Calculations on Ga2Se2Te (I41md) (+1% biaxial strain in the (100) plane, other dimensions held) with MS2 yield a calculated electronic band gap of 2.07 eV.
With GGA-PBEsol, we obtain for Au2CsO4P (I-42m) a volume per atom of 15.5 Å³ per atom.
Calculations on I4InO12Rb (C2) with PBEsol+D3(BJ) (remark: doubtful: it includes the strain energy of another functional's geometry) yield a heat of formation of -0.68 eV per atom.
With r²SCAN, we obtain for Ca2O4V (I-42d) (moments aligned ferromagnetically) a net spin moment of 0.14 Bohr magnetons per atom.
With GGA-PBEsol, we obtain for Cu6SnSr2 (C2/m) a volume per atom of 18.0 Å³ per atom.
With HISS, we obtain for Nb2PbTi (P4_2/mmc) a volume per atom of 18.8 Å³ per atom.
Calculations on CrPdSe4 (P2/m) with rev-vdW-DF2 yield a net spin moment of 0.41 Bohr magnetons per atom.
Calculations on Mo2Co2Al (Immm) with r²SCAN yield a volume per atom of 13.3 Å³ per atom.
Calculations on GeSe2Sn (C2) with PET-OMAD-S (machine-learned potential) yield an energy difference ΔE with respect to the C2/m ordered configuration of -1.534 meV/atom.
With SevenNet-l3i5 (machine-learned potential), we obtain for GdAgO2 (R-3m) a Voigt–Reuss–Hill shear modulus of 26.53 GPa, a Young's modulus (Voigt–Reuss–Hill average) of 73.29 GPa, a c11 of 148.8 GPa, a c12 of 60.13 GPa, a c13 of 74.34 GPa and a c33 of 235.9 GPa.
Calculations on Ir3Ru3V2 (R-3m) (applied [0001]–[11-20] shear of +1.8%) with r²SCAN yield a DOS within ~0.2 eV of EF of 0.760 states/eV per atom, a ΔE vs. the undeformed cell of 2.188 meV/atom and a σ_shear of 2.853 GPa.
With LDA (VWN), we obtain for NpFe2Si2 (I4/mmm) (+4.5% biaxial strain in the (001) plane) a net spin moment of 0.57 Bohr magnetons per atom.
With r²SCAN, we obtain for NNbTi3 (Pm-3m) (lattice fixed to that of Hf3NbN) a K0 of 79 GPa.
With HSE, we obtain for BrCaHO (P6_3mc) a calculated electronic band gap of 5.80 eV.
With PBEsol+DMFT, we obtain for Mn3Cu (Pmmn) a largest long-lived d-shell local moment in the paramagnetic state of 1.059 Bohr magnetons, a highest instantaneous on-site magnetic moment of the d electrons of 2.329 Bohr magnetons and a quasiparticle mass enhancement factor m*/mb of 2.193.
With MN15-L, we obtain for A15 Cr3Pt (5 GPa) a DOS within ~0.2 eV of EF of 1.307 states/eV per atom.
Calculations on NaCN (R3m) with HSE yield a volume per atom of 16.5 Å³ per atom.
With vdW-DF-C09, we obtain for Co3FeNi4 (Immm) (+1.6% isotropic strain within the (100) plane) a DOS within ~0.2 eV of EF of 1.124 states/eV per atom, a spin polarization around the Fermi energy of -70.34 % and a maximum atom-resolved spin moment of 2.594 Bohr magnetons.
Calculations on In (Pa-3) with HSE12s yield a DOS within ~0.2 eV of EF of 0.447 states/eV per atom.
Calculations on CaCd (Pnma) with r2SCAN+D4 yield a volume per atom of 29.4 Å³ per atom.
Calculations on GaMn2Mo (Fm-3m) with HSE (remark: doubtful) yield a calculated electronic band gap of 0.00 eV.
Calculations on AlCuPtRu (F-43m) with WC (remark: doubtful) yield a net spin moment of 0.00 Bohr magnetons per atom.
Calculations on Fe3Si2 (R-3m) (-0.75% biaxial strain in the (0001) plane) with GGA-PBEsol yield a strain perpendicular to the (0001) plane of 0.467 %.
With PET-MAD-S 1.6 (machine-learned potential), we obtain for CNbSiTi (R3m) a Voigt–Reuss–Hill shear modulus of 104.1 GPa, a Young's modulus (Voigt–Reuss–Hill average) of 259.9 GPa, a c11 of 283.1 GPa, a c12 of 98.48 GPa, a c13 of 111.5 GPa and a c33 of 354.1 GPa.